| Formula | Space group | System | Method | Remark | Isotropic ⁷³Ge hyperfine coupling a [MHz] | Axial ⁷³Ge hyperfine coupling b (A∥ = a + 2b) [MHz] |
|---|---|---|---|---|---|---|
| germanium | - | C–N complex (C$_{\mathrm{Ge}}$–N$_{\mathrm{Ge}}$), at the measured lattice, charge 0, spin 1/2, about C3v symmetry, nucleus: Ge with 4 Ge at 2.44 to 2.45 Å, 6.4 Å from the atom with the most spin, mean of 3 alike | DFT-HSE06 | the isotropic part lacks core polarization | -1.98 | -0.48 |
| aluminium nitride | - | Ge–Zr complex (Ge$_{\mathrm{Al}}$–Zr$_{\mathrm{Al}}$), charge -1, spin 1/2, about Cs symmetry, nucleus: Ge with 3 N at 1.98 to 2.00 Å and 1 Zr at 2.60 Å, part of the defect, 2.6 Å from the atom with the most spin | PBEsol on HSE06 geometries | the isotropic part lacks core polarization | 49.0 | -4.01 |
| rutile germanium(IV) oxide | P4$_2$/mnm | substitutional Y on the Ge site (Y$_{\mathrm{Ge}}$), charge 0, spin 1/2, about Cs symmetry, nucleus: Ge with 6 O at 1.87 to 1.92 Å, 3.22 Å from the atom with the most spin | r2SCAN on HSE06 geometries | the isotropic part lacks core polarization | 1.92 | -0.04 |
| zinc-blende SiGe | F-43m | Sn on Ge's site next to a vacancy of Si, an ordered alloy, charge +1, spin 1/2, about Cs symmetry, nucleus: Ge with 3 Si at 2.40 to 2.44 Å, 3.86 Å from the atom with the most spin, mean of 2 alike | DD-PBE0 on HSE06 geometries | sensitive to the k-mesh; rough, as it's sensitive to the k-mesh; the isotropic part lacks core polarization | -17.8 | -3.05 |
| alpha-aluminum(III) oxide | - | Ge–N complex (Ge$_{\mathrm{Al}}$–N$_{\mathrm{O}}$), charge -1, spin 1/2, about C1 symmetry, nucleus: Ge with 1 N at 1.79 Å and 4 O at 1.98 to 2.21 Å, part of the defect and with the most spin | DD-PBE0 on HSE06 geometries | this charge is never the stable one; the isotropic part lacks core polarization | -1326 | -12.2 |
| cubic yttrium sesquioxide | - | F–Ge complex (F$_{\mathrm{O}}$–Ge$_{\mathrm{Y}}$), charge -1, spin 1/2, on the Y site with 6 O at a mean 2.28 Å, about C1 symmetry, nucleus: Ge with 2 O at 1.89 to 1.92 Å, part of the defect and with the most spin | DD-PBE0 on HSE06 geometries | the isotropic part lacks core polarization | -57.5 | -28.9 |